Calculated properties

[r2SCAN meta-GGA] cubic MgHg3Te4 (P-43m, cubic): lowest zone-center optical phonon frequency (negative if imaginary) = 14.27 1/cm
[HSE06 hybrid DFT] Hf6NiGe2 (P-62m): incompressibility = 139 GPa
[r2SCAN meta-GGA] triclinic Sc4La3BiO12 (P1, triclinic), +1% isotropic strain within the (001) plane: ε(0) = 47.7
[PET-OMAD-S+D3(BJ) (machine-learned potential)] orthorhombic BaSrCdAs2 (Cmc21, orthorhombic): polycrystalline shear modulus in the Voigt-Reuss-Hill approximation = 26.36 GPa, E_VRH = 65.83 GPa, ν_VRH = 0.249, polycrystalline P-wave velocity = 3.690 km/s, polycrystalline shear wave velocity = 2.134 km/s, Debye temperature (elastic) = 232.4 K
[RPA@r2SCAN] cubic MgZnSn (F-43m, cubic): formation enthalpy = -0.12 eV per atom
[OFR2] monoclinic AuPS2 (Cm, monoclinic): direction-averaged hole mass m_h (harmonic mean) = 0.850 m₀
[optB88-vdW] B2 NiAl (Pm-3m), +4.5% shear strain between [001] and [110]: average DOS within approximately ±0.2 eV of the Fermi level = 0.411 states/eV per atom, mean magnitude of the group velocity on the Fermi surface = 7.188 10⁵ m/s, strain energy per atom = 8.624 meV per atom, shear component of the stress tensor = 5.121 GPa
[MACE-MPA-0 (machine-learned potential)] orthorhombic CuAlGaO4 (Imma, orthorhombic) (remark: doubtful: the cell and its end members may not have kept one structure): formation energy referenced to the Fd-3m phases of CuAl2O4 and CuGa2O4 = 7.735 meV per atom
[PET-OMat-S (machine-learned potential)] tetragonal LiCa2PSe (P4/mmm, tetragonal), under biaxial strain of -4.5% in the (001) plane, other dimensions fixed: strain energy per atom = 45.73 meV per atom, average in-plane stress (σ_xx + σ_yy)/2 (tensile > 0) = -6.842 GPa
[DFT-LDA] La3SbBiAs (C2/c), at 1.5 GPa: average DOS within approximately ±0.4 eV of the Fermi level = 0.210 states/eV per atom
[HSEsol] cubic Cu3In (Pm-3m, cubic) (remark: without LO-TO splitting): ω_max(Γ) = 208 1/cm
[PET-OMAD-S (machine-learned potential)] Pt2Ge2TeS (P21), at 20 GPa: volume = 16.7 Å3/atom